formula & symmetry & case & theory & IP (G0W0, most stable surface) [eV] & electron affinity χ at the G_0W_0 level [eV] \\
\hline
Ge1 P2 S6 (0001) & R3 & - & band alignment in G0W0 (on r2SCAN's bands) & 7.24 & 5.27 \\
Na2Ba4O5 & R-3m & (0001) surface & band alignment in G0W0 (on r2SCAN's bands) & 3.73 & -0.86 \\